ZnNiP₂S₆ (space group C2, No. 5) was studied in r²SCAN+rVV10, where its incompressibility equals 38 GPa.
Within r2SCAN, RbBaTa2Nb3O9 (space group P4mm) is found to have an incompressibility of 203 GPa.
Within r2SCAN, Sc₂Os₃Al (space group P6₃/mmc, No. 194) is found to have an incompressibility of 204 GPa.
Pt₂AgSi (space group Pnma, No. 62) (treated as non-magnetic) was studied in r2SCAN, where its incompressibility equals 176 GPa.
Within r2SCAN, Sc₂Re₃Os (space group P6₃/mmc, No. 194) is found to have an incompressibility of 242 GPa.
Gd12Mg3Al10Si6O48 (space group R-3) was studied in r2SCAN, where its incompressibility equals 162 GPa.
Ga₅As₄ (space group I4̄m2, No. 119) was studied in r²SCAN+rVV10, where its incompressibility equals 69 GPa.
Co₅Sn₁₁Ru₃Te₁₃ (space group P1̄, No. 2) was studied in r2SCAN, where its incompressibility equals 81 GPa.
VCoPo (space group F4̄3m, No. 216) was studied in r2SCAN, where its incompressibility equals 74 GPa.
KLiAgSbS₄ (space group P4̄2₁m, No. 113) was studied in r²SCAN+rVV10, where its incompressibility equals 34 GPa.
Within r²SCAN+rVV10, LiCu₄Mg₁₀In₅Te₂₀ (space group I4̄, No. 82) is found to have an incompressibility of 42 GPa.
HfOSe (space group P213) was studied in r2SCAN, where its incompressibility equals 141 GPa.
ordered LaCuTe₁.₅Se₀.₅ (space group P2₁, No. 4) was studied in r²SCAN+rVV10, where its incompressibility equals 54 GPa.
AgAu₂TaSe₄ (space group P4̄2m, No. 111) was studied in r²SCAN+rVV10, where its incompressibility equals 30 GPa.
Within PBEsol, Ti7C6 (space group R-3) is found to have an incompressibility of 224 GPa.
SrAg₃Ru₄O₁₂ (space group C2/m, No. 12) was studied in r2SCAN, where its incompressibility equals 104 GPa.
LiSiAsTe (space group Pca2₁, No. 29) was studied in r2SCAN, where its incompressibility equals 34 GPa.
Within r²SCAN+rVV10, Co2Sb3As (space group P21) is found to have an incompressibility of 119 GPa.
In2Se5 (space group C2/m) was studied in r²SCAN+rVV10, where its incompressibility equals 23 GPa.
Zn₂TiSnN₄ (space group Pmn2₁, No. 31) was studied in r2SCAN, where its incompressibility equals 163 GPa.
RhPt₆Ge (space group I4mm, No. 107) was studied in r2SCAN, where its incompressibility equals 229 GPa.
NaBaPd (space group Pnma, No. 62) was studied in r2SCAN, where its incompressibility equals 26 GPa.
LuBO₃ (space group Pnma, No. 62) was studied in r2SCAN, where its incompressibility equals 149 GPa.
Mn₅Co₆Al (space group Cmmm, No. 65) was studied in r2SCAN, where its incompressibility equals 204 GPa.